Computed values

| Crystal | Symmetry | Functional | Remark | Formation enthalpy [eV atom⁻¹] |
|---|---|---|---|---|
| CdRhPdZn | F-43m | RPA@r2SCAN | - | -0.4 |
| orthorhombic InGaBAs₃ | Imm2 | PBEsol | - | 0.0 |
| ilmenite-type CaPbO3 | R-3 | r2SCAN+rVV10 | - | -2.0 |
| rhombohedral Pb₂CdSnSe₄ | R3̄m | LDA | doubtful: it includes the strain energy of another functional's geometry | -0.5 |